Calculated properties

When B19 TiPt [Pmma] is calculated with OFR2, the spin moment of titanium is 0.00 Bohr magnetons.